Simulation summary

With DFT (r2SCAN), we obtain for the (110) surface of chalcopyrite AgInSe2 (I-42d) (6.4 Å film) an average nearest-neighbor distance ⟨d$_{NN}$⟩ of 2.557 angstrom, a vertical distance between the film's topmost and bottommost nuclei of 5.041 angstrom and a separation of the closest pair of atoms of 2.506 angstrom.

Calculations on a (11$\bar{2}$0) slab of MgSnCTe (R3m) (7.8 Å film) with DFT (PBE) yield an average nearest-neighbor distance ⟨d$_{NN}$⟩ of 2.294 angstrom, a vertical distance between the film's topmost and bottommost nuclei of 7.278 angstrom and a separation of the closest pair of atoms of 2.089 angstrom.

Calculations on the (0001) surface of Fe2O3 (R-3c) (8.9 Å film) with DFT (PBE) yield an average nearest-neighbor distance ⟨d$_{NN}$⟩ of 1.875 angstrom, a vertical distance between the film's topmost and bottommost nuclei of 7.922 angstrom and a separation of the closest pair of atoms of 1.814 angstrom.

Calculations on the (010) surface of CoNiGe2 (Pmc21) (11.9 Å film) with DFT (PBE) yield an average nearest-neighbor distance ⟨d$_{NN}$⟩ of 2.330 angstrom, a vertical distance between the film's topmost and bottommost nuclei of 10.49 angstrom and a separation of the closest pair of atoms of 2.296 angstrom.

With DFT (PBEsol), we obtain for a (11$\bar{2}$0) slab of TiNiSi$_{4}$ (R$\bar{3}$m) (7.3 Å film) an average nearest-neighbor distance ⟨d$_{NN}$⟩ of 2.322 angstrom, a vertical distance between the film's topmost and bottommost nuclei of 5.498 angstrom and a separation of the closest pair of atoms of 2.259 angstrom.

Calculations on a (100) slab of PtCu (C2/m) (14.6 Å film) with DFT (r2SCAN) yield an average nearest-neighbor distance ⟨d$_{NN}$⟩ of 2.573 angstrom, a vertical distance between the film's topmost and bottommost nuclei of 13.19 angstrom and a separation of the closest pair of atoms of 2.521 angstrom.

With DFT (PBEsol), we obtain for a (110) slab of PtNiGa$_{2}$ (P4/mmm) (6.4 Å film) an average nearest-neighbor distance ⟨d$_{NN}$⟩ of 2.515 angstrom, a vertical distance between the film's topmost and bottommost nuclei of 4.553 angstrom and a separation of the closest pair of atoms of 2.417 angstrom.

Calculations on the (001) surface of monoclinic GaAlO3 (C2/m) (11.0 Å film) with DFT (LDA) yield an average nearest-neighbor distance ⟨d$_{NN}$⟩ of 1.828 angstrom, a vertical distance between the film's topmost and bottommost nuclei of 9.653 angstrom and a separation of the closest pair of atoms of 1.801 angstrom.

Calculations on a (11$\bar{2}$0) slab of NbZrN$_{2}$ (P$\bar{6}$m2) (6.1 Å film) with DFT (PBEsol) yield an average nearest-neighbor distance ⟨d$_{NN}$⟩ of 2.090 angstrom, a vertical distance between the film's topmost and bottommost nuclei of 4.556 angstrom and a separation of the closest pair of atoms of 2.002 angstrom.

Calculations on the (100) surface of CaCo2As2 (I4/mmm) (8.0 Å film) with DFT (PBE) yield an average nearest-neighbor distance ⟨d$_{NN}$⟩ of 2.403 angstrom, a vertical distance between the film's topmost and bottommost nuclei of 6.638 angstrom and a separation of the closest pair of atoms of 2.229 angstrom.

With DFT (PBE), we obtain for a (11$\bar{2}$0) slab of K$_{2}$Ge$_{2}$CS (P3m1) (5.2 Å film) an average nearest-neighbor distance ⟨d$_{NN}$⟩ of 2.392 angstrom, a vertical distance between the film's topmost and bottommost nuclei of 6.375 angstrom and a separation of the closest pair of atoms of 1.924 angstrom.

With DFT (PBE), we obtain for a (11$\bar{2}$0) slab of tellurium trioxide (R$\bar{3}$c) (5.1 Å film) an average nearest-neighbor distance ⟨d$_{NN}$⟩ of 1.883 angstrom, a vertical distance between the film's topmost and bottommost nuclei of 5.352 angstrom and a separation of the closest pair of atoms of 1.798 angstrom.

Calculations on a (110) slab of sphalerite-type cadmium selenide (10.8 Å film) with DFT (PBEsol) yield an average nearest-neighbor distance ⟨d$_{NN}$⟩ of 2.592 angstrom, a vertical distance between the film's topmost and bottommost nuclei of 8.966 angstrom and a separation of the closest pair of atoms of 2.567 angstrom.

Calculations on a free-standing 2D crystal of Ta$_{2}$Nb$_{2}$Se$_{3}$STe$_{4}$ with DFT (PBE) yield an average nearest-neighbor distance ⟨d$_{NN}$⟩ of 2.615 angstrom, a geometric thickness (center to center of the outermost atoms) of 3.961 angstrom, a unit cell dimension a of 7.042 angstrom, a lattice constant b of 12.32 angstrom, an average nearest-neighbor distance around Se (CN = 3) of 2.602 angstrom and an average nearest-neighbor distance around S (CN = 3) of 2.450 angstrom.

Calculations on a (100) slab of Pt$_{5}$PdSi$_{3}$ (C2) (12.3 Å film) with DFT (PBE) yield an average nearest-neighbor distance ⟨d$_{NN}$⟩ of 2.440 angstrom, a vertical distance between the film's topmost and bottommost nuclei of 10.21 angstrom and a separation of the closest pair of atoms of 2.395 angstrom.

Calculations on the (110) surface of rock-salt TaC (Fm-3m) (9.5 Å film) with DFT (PBE) yield an average nearest-neighbor distance ⟨d$_{NN}$⟩ of 2.172 angstrom, a vertical distance between the film's topmost and bottommost nuclei of 7.934 angstrom and a separation of the closest pair of atoms of 2.103 angstrom.

With PBE+D3(BJ), we obtain for a free-standing 2D crystal of AlB$_{3}$N$_{2}$P$_{2}$ (Cm) (2 layers) an average nearest-neighbor distance ⟨d$_{NN}$⟩ of 1.614 angstrom, a geometric thickness (center to center of the outermost atoms) of 9.471 angstrom and an average interlayer distance d of 6.086 angstrom.

With DFT (PBEsol), we obtain for a (0001) slab of D019 yttrium trialuminide (9.1 Å film) an average nearest-neighbor distance ⟨d$_{NN}$⟩ of 2.836 angstrom, a vertical distance between the film's topmost and bottommost nuclei of 6.927 angstrom and a separation of the closest pair of atoms of 2.744 angstrom.

Calculations on a (100) slab of titanium monosilicide (Cmmm) (10.9 Å film) with DFT (PBE) yield an average nearest-neighbor distance ⟨d$_{NN}$⟩ of 2.622 angstrom, a vertical distance between the film's topmost and bottommost nuclei of 9.133 angstrom and a separation of the closest pair of atoms of 2.592 angstrom.

Calculations on the (10-10) surface of AgAl (R-3m) (4.2 Å film) with DFT (PBEsol) yield an average nearest-neighbor distance ⟨d$_{NN}$⟩ of 2.658 angstrom, a vertical distance between the film's topmost and bottommost nuclei of 2.476 angstrom and a separation of the closest pair of atoms of 2.655 angstrom.

With DFT (r2SCAN), we obtain for a free-standing 2D crystal of In$_{2}$TeS an average nearest-neighbor distance ⟨d$_{NN}$⟩ of 2.637 angstrom, a geometric thickness (center to center of the outermost atoms) of 5.798 angstrom, a unit cell dimension a of 4.118 angstrom, a lattice constant b of 21.23 angstrom and an average nearest-neighbor distance around S (CN = 3) of 2.559 angstrom.

With DFT (PBEsol), we obtain for the (100) surface of Mn2FeGe (Ama2) (6.2 Å film) (remark: doubtful) an average nearest-neighbor distance ⟨d$_{NN}$⟩ of 2.440 angstrom, a vertical distance between the film's topmost and bottommost nuclei of 4.585 angstrom and a separation of the closest pair of atoms of 2.401 angstrom.

With DFT (PBE), we obtain for the (0001) surface of C40 NbSi2 (P6422) (11.0 Å film) an average nearest-neighbor distance ⟨d$_{NN}$⟩ of 2.590 angstrom, a vertical distance between the film's topmost and bottommost nuclei of 8.897 angstrom and a separation of the closest pair of atoms of 2.559 angstrom.

Calculations on a (11$\bar{2}$0) slab of In$_{2}$PSb (P3m1) (4.4 Å film) with DFT (PBEsol) yield an average nearest-neighbor distance ⟨d$_{NN}$⟩ of 2.562 angstrom, a vertical distance between the film's topmost and bottommost nuclei of 3.171 angstrom and a separation of the closest pair of atoms of 2.487 angstrom.